First-principles data

compound & space group & system & theory & remark & highest optical phonon frequency at Γ [cm^-1] \\
\hline
intermetallic Hf$_3$PdCu$_2$Zn$_3$ & P-62m & - & MACE-MPA-0 (machine-learned potential) & without LO-TO splitting & 193 \\
TaO2 & I41/a & +4.5% shear strain between [110] and [001] & PBEsol & without LO-TO splitting & 767 \\
intermetallic Mo$_4$RhPt & F-43m & - & PET-OMat-S (machine-learned potential) & without LO-TO splitting & 269 \\
intermetallic Nb$_3$Cu & Pm-3n & - & PBEsol & without LO-TO splitting & 243 \\
intermetallic Co$_2$Ag$_3$Al$_3$ & P4/mmm & - & r2SCAN & doubtful; without LO-TO splitting & 310 \\
CuAlTe2 & R3m & - & MACE-MPA-0 (machine-learned potential) & without LO-TO splitting & 324 \\
Ga$_2$B$_3$NP$_4$ & R3m & - & MACE-MPA-0 (machine-learned potential) & doubtful: it relaxed to a cell whose proportions differ from the given one's by over 8%; without LO-TO splitting & 838 \\
CmCl$_3$ & P6$_3$/m & +2.4% shear strain between [11-20] and [1-100] & r2SCAN & without LO-TO splitting & 263 \\